Computed values

When a C atom (in C5H15N2Si; bonded to 3 H and N; one of 4 alike) of the adsorbed product of the step O-H* + SiMe2(NMe2)2 → O-SiMe(NMe2)2* + CH4 on a-SiO2 (4.1 OH/nm²) (coverage = 0.69/nm2) is calculated with HSE06 ΔSCF on r²SCAN+rVV10 geometries (remark: not checked against measurements; one small patch, and a learned potential made the glass; the surface is metastable, as it has a lower form; the product may have lower forms), the core-level C 1s binding-energy shift (relative to C bonded to 3 H and N in gaseous SiMe2(NMe2)2) is -0.08 eV.
When a C atom (in C2H5Zn; bonded to 2 H, C and Zn) of the adsorbed product of the step O-H* + ZnEt2 → O-ZnEt* + C2H6 on a-Al2O3 (7.2 OH/nm²) (coverage = 0.90/nm2) is calculated with PBEsol ΔSCF on r²SCAN+rVV10 geometries (remark: not checked against measurements; one small patch, and a learned potential made the glass; the surface is metastable, as it has a lower form; the product may have lower forms), the core-level C 1s binding-energy shift (relative to C bonded to 2 H, C and Zn in gaseous ZnEt2) is -0.13 eV.
When a C atom (bonded to N and 3 C; one of 2 alike) of intact adsorbed SiH2(NHtBu)2 on clean monoclinic HfO2(-111) surface (coverage = 0.76/nm2) is calculated with PBEsol ΔSCF on r²SCAN+rVV10 geometries (remark: not checked against measurements; at best metastable, as a reacted form is lower), the core-level C 1s binding-energy shift (relative to C bonded to N and 3 C in gaseous SiH2(NHtBu)2) is -0.23 eV.